DFT results

compound	symmetry	theory	result
IrCuIn4	P4/mmm	r2SCAN	bare Drude plasma energy 6.79 eV; lowest principal unscreened plasma frequency 6.46 eV; lowest plasmon excitation energy 12.87 eV; negative of the ratio of the real to the imaginary part of the permittivity at 633 nm 0.76; solar energy absorption of an opaque layer 29 %; visible light transmittance of a 10 nm film 34 %
InIr₂Sc₆	Immm	r2SCAN	bare Drude plasma energy 1.62 eV; lowest principal unscreened plasma frequency 1.20 eV; lowest plasmon excitation energy 12.35 eV; negative of the ratio of the real to the imaginary part of the permittivity at 633 nm 0.12; solar energy absorption of an opaque layer 45 %; visible light transmittance of a 10 nm film 28 %
Hf5TaSi4	P4/m	r2SCAN	bare Drude plasma energy 3.73 eV; lowest plasmon excitation energy 18.83 eV; solar energy absorption of an opaque layer 48 %; visible light transmittance of a 10 nm film 26 %; bandwidth of hyperbolic dispersion 0.00 eV; mean imaginary dielectric constant ε₂ due to interband transitions at wavelengths of 800 to 2500 nm 27
ScTiFe4	F-43m	r2SCAN	bare Drude plasma energy 3.57 eV; lowest plasmon excitation energy 9.33 eV; negative of the ratio of the real to the imaginary part of the permittivity at 633 nm 0.19; solar energy absorption of an opaque layer 40 %; visible light transmittance of a 10 nm film 20 %; mean imaginary dielectric constant ε₂ due to interband transitions at wavelengths of 800 to 2500 nm 40
Ta5As4	I4/m	r2SCAN	bare Drude plasma energy 2.65 eV; lowest principal unscreened plasma frequency 2.25 eV; lowest plasmon excitation energy 21.68 eV; solar energy absorption of an opaque layer 47 %; visible light transmittance of a 10 nm film 26 %; bandwidth of hyperbolic dispersion 0.00 eV
Ag₄InSb	F4̄3m	r2SCAN	bare Drude plasma energy 5.54 eV; lowest plasmon excitation energy 9.78 eV; negative of the ratio of the real to the imaginary part of the permittivity at 633 nm 0.27; solar energy absorption of an opaque layer 28 %; visible light transmittance of a 10 nm film 18 %; mean imaginary dielectric constant ε₂ due to interband transitions at wavelengths of 800 to 2500 nm 49
GaNa₂Pt₃	R3̄m	r2SCAN	bare Drude plasma energy 4.99 eV; lowest principal unscreened plasma frequency 4.56 eV; negative of the ratio of the real to the imaginary part of the permittivity at 633 nm 0.48; solar energy absorption of an opaque layer 40 %; visible light transmittance of a 10 nm film 31 %; bandwidth of hyperbolic dispersion 0.00 eV
Ba₃GaGe₂In	Imm2	r2SCAN	bare Drude plasma energy 2.12 eV; lowest principal unscreened plasma frequency 0.68 eV; lowest plasmon excitation energy 10.46 eV; solar energy absorption of an opaque layer 58 %; visible light transmittance of a 10 nm film 28 %; bandwidth of hyperbolic dispersion 0.22 eV
AsBi₂Ti₆	P6̄2m	r2SCAN	bare Drude plasma energy 1.79 eV; lowest principal unscreened plasma frequency 1.52 eV; lowest plasmon excitation energy 17.82 eV; negative of the ratio of the real to the imaginary part of the permittivity at 633 nm 0.16; solar energy absorption of an opaque layer 44 %; visible light transmittance of a 10 nm film 29 %
Al₅Cu₆	Cmmm	r2SCAN	bare Drude plasma energy 6.25 eV; lowest principal unscreened plasma frequency 5.89 eV; lowest plasmon excitation energy 15.99 eV; negative of the ratio of the real to the imaginary part of the permittivity at 633 nm 0.03; solar energy absorption of an opaque layer 31 %; visible light transmittance of a 10 nm film 12 %
Au₅Zn	C2/m	r2SCAN	bare Drude plasma energy 8.09 eV; lowest principal unscreened plasma frequency 7.70 eV; negative of the ratio of the real to the imaginary part of the permittivity at 633 nm 3.9; solar energy absorption of an opaque layer 20 %; visible light transmittance of a 10 nm film 56 %; bandwidth of hyperbolic dispersion 0.00 eV
Mg₁₄NiSn	Amm2	r2SCAN	bare Drude plasma energy 4.59 eV; lowest principal unscreened plasma frequency 4.52 eV; lowest plasmon excitation energy 11.56 eV; negative of the ratio of the real to the imaginary part of the permittivity at 633 nm 1.6; solar energy absorption of an opaque layer 17 %; visible light transmittance of a 10 nm film 18 %
W2MoCr	P4/mmm	r2SCAN	bare Drude plasma energy 5.72 eV; lowest plasmon excitation energy 15.82 eV; solar energy absorption of an opaque layer 36 %; visible light transmittance of a 10 nm film 15 %; bandwidth of hyperbolic dispersion 0.00 eV; mean imaginary dielectric constant ε₂ due to interband transitions at wavelengths of 800 to 2500 nm 59
BaNi2Zn3	Cmcm	r2SCAN	bare Drude plasma energy 3.01 eV; lowest principal unscreened plasma frequency 2.91 eV; lowest plasmon excitation energy 11.02 eV; negative of the ratio of the real to the imaginary part of the permittivity at 633 nm 0.57; solar energy absorption of an opaque layer 38 %; visible light transmittance of a 10 nm film 37 %
NaZn13-type Co₁₃La	-	r2SCAN	bare Drude plasma energy 3.32 eV; negative of the ratio of the real to the imaginary part of the permittivity at 633 nm 0.19; solar energy absorption of an opaque layer 35 %; visible light transmittance of a 10 nm film 20 %; mean imaginary dielectric constant ε₂ due to interband transitions at wavelengths of 800 to 2500 nm 51
SrLaMg2Rh	P4/mmm	r2SCAN	bare Drude plasma energy 3.79 eV; lowest principal unscreened plasma frequency 3.28 eV; lowest plasmon excitation energy 11.58 eV; solar energy absorption of an opaque layer 46 %; visible light transmittance of a 10 nm film 36 %; bandwidth of hyperbolic dispersion 0.00 eV
FeIrNi₂	Pmmn	r2SCAN	bare Drude plasma energy 4.34 eV; solar energy absorption of an opaque layer 35 %; visible light transmittance of a 10 nm film 11 %; bandwidth of hyperbolic dispersion 0.00 eV; mean imaginary dielectric constant ε₂ due to interband transitions at wavelengths of 800 to 2500 nm 49
MoPtRuV	Pmmm	r2SCAN	bare Drude plasma energy 6.81 eV; lowest principal unscreened plasma frequency 6.56 eV; lowest plasmon excitation energy 12.83 eV; negative of the ratio of the real to the imaginary part of the permittivity at 633 nm 0.06; solar energy absorption of an opaque layer 33 %; visible light transmittance of a 10 nm film 11 %
In₃Mg₈Sn₂	Cmmm	r2SCAN	bare Drude plasma energy 2.87 eV; lowest principal unscreened plasma frequency 1.84 eV; lowest plasmon excitation energy 11.63 eV; solar energy absorption of an opaque layer 38 %; visible light transmittance of a 10 nm film 10 %; bandwidth of hyperbolic dispersion 0.16 eV
Al₃Si₄Y₂	Cmce	r2SCAN	bare Drude plasma energy 3.59 eV; lowest principal unscreened plasma frequency 2.08 eV; lowest plasmon excitation energy 15.90 eV; solar energy absorption of an opaque layer 36 %; visible light transmittance of a 10 nm film 12 %; bandwidth of hyperbolic dispersion 0.00 eV
Al₄GaPt₃Sr₂	P4̄m2	r2SCAN	bare Drude plasma energy 4.88 eV; lowest principal unscreened plasma frequency 2.97 eV; lowest plasmon excitation energy 13.93 eV; negative of the ratio of the real to the imaginary part of the permittivity at 633 nm 0.65; solar energy absorption of an opaque layer 32 %; visible light transmittance of a 10 nm film 28 %
CuPd₂Zn₆	P6/mmm	r2SCAN	bare Drude plasma energy 7.19 eV; lowest principal unscreened plasma frequency 5.94 eV; lowest plasmon excitation energy 13.56 eV; negative of the ratio of the real to the imaginary part of the permittivity at 633 nm 0.99; solar energy absorption of an opaque layer 30 %; visible light transmittance of a 10 nm film 38 %
AuPt₃Sn₄Y₂	P4̄m2	r2SCAN	bare Drude plasma energy 5.20 eV; lowest principal unscreened plasma frequency 5.14 eV; lowest plasmon excitation energy 13.41 eV; solar energy absorption of an opaque layer 43 %; visible light transmittance of a 10 nm film 30 %; bandwidth of hyperbolic dispersion 0.00 eV
Cu₄Pd₇Ti	P3̄m1	r2SCAN	bare Drude plasma energy 3.57 eV; lowest principal unscreened plasma frequency 3.12 eV; negative of the ratio of the real to the imaginary part of the permittivity at 633 nm 0.38; solar energy absorption of an opaque layer 34 %; visible light transmittance of a 10 nm film 20 %; bandwidth of hyperbolic dispersion 0.00 eV
Ag₉In₂Sr₃	Immm	r2SCAN	bare Drude plasma energy 4.22 eV; lowest principal unscreened plasma frequency 3.66 eV; lowest plasmon excitation energy 8.03 eV; negative of the ratio of the real to the imaginary part of the permittivity at 633 nm 1.2; solar energy absorption of an opaque layer 24 %; visible light transmittance of a 10 nm film 36 %
Ga₃IrY₄	Pmm2	r2SCAN	bare Drude plasma energy 2.81 eV; lowest principal unscreened plasma frequency 1.33 eV; lowest plasmon excitation energy 13.85 eV; negative of the ratio of the real to the imaginary part of the permittivity at 633 nm 0.05; solar energy absorption of an opaque layer 44 %; visible light transmittance of a 10 nm film 30 %
GeRu₂Sc₃	P4/mmm	r2SCAN	bare Drude plasma energy 4.83 eV; lowest principal unscreened plasma frequency 3.14 eV; lowest plasmon excitation energy 14.36 eV; negative of the ratio of the real to the imaginary part of the permittivity at 633 nm 0.18; solar energy absorption of an opaque layer 43 %; visible light transmittance of a 10 nm film 26 %
In₂Pd₉Zr	P4/mmm	r2SCAN	bare Drude plasma energy 3.70 eV; lowest principal unscreened plasma frequency 2.74 eV; solar energy absorption of an opaque layer 40 %; visible light transmittance of a 10 nm film 12 %; bandwidth of hyperbolic dispersion 0.00 eV; mean imaginary dielectric constant ε₂ due to interband transitions at wavelengths of 800 to 2500 nm 35
GaGeY	Cc	r2SCAN	bare Drude plasma energy 1.85 eV; lowest principal unscreened plasma frequency 1.79 eV; lowest plasmon excitation energy 14.99 eV; solar energy absorption of an opaque layer 45 %; visible light transmittance of a 10 nm film 24 %; bandwidth of hyperbolic dispersion 0.00 eV
AuGaY	C2/m	r2SCAN	bare Drude plasma energy 4.22 eV; lowest principal unscreened plasma frequency 3.73 eV; lowest plasmon excitation energy 13.10 eV; negative of the ratio of the real to the imaginary part of the permittivity at 633 nm 0.23; solar energy absorption of an opaque layer 44 %; visible light transmittance of a 10 nm film 33 %
Pd2PtAl3	P4/mmm	r2SCAN	bare Drude plasma energy 7.55 eV; lowest principal unscreened plasma frequency 6.91 eV; lowest plasmon excitation energy 19.08 eV; negative of the ratio of the real to the imaginary part of the permittivity at 633 nm 2.9; solar energy absorption of an opaque layer 27 %; visible light transmittance of a 10 nm film 67 %
Ga₃Pd₂RhSc₃	P6̄2m	r2SCAN	bare Drude plasma energy 3.09 eV; lowest principal unscreened plasma frequency 2.95 eV; lowest plasmon excitation energy 13.33 eV; solar energy absorption of an opaque layer 45 %; visible light transmittance of a 10 nm film 24 %; bandwidth of hyperbolic dispersion 0.00 eV